{"formula": "InGaZnO4 (space group R3m) doped with 1.4×10²¹ cm⁻³ Se on 11.1% of the Ga sites", "case": "periodically doped crystal, Ga and Zn segregated by layer, neutral dopants in a Cs configuration, cell held at the pristine r2SCAN size and shape, no spin-orbit interaction", "xc": "TASK on r2SCAN geometries", "remark": "not checked against measurements; another form is close in energy, and other methods may prefer it", "mean energy of the minority-spin Se p level in the conduction band (above the valence band edge) [eV]": 5.31, "bottom of the minority-spin Se p level in the conduction band (above the valence band edge) [eV]": 5.21, "top of the minority-spin Se p level in the conduction band (above the valence band edge) [eV]": 5.44, "filling of the minority-spin Se p level in the conduction band [%]": 0.0, "share on Se of the minority-spin Se p level in the conduction band [%]": 38}